Simulation summary

[r²SCAN] CaBaNH (space group P6_3mc), ε = +2.4% along [0001], all other strain components zero (remark: doubtful: two programs disagree under PBEsol): directional harmonic mean hole mass ⟨1/m_h*⟩⁻¹ = 1.872 m_e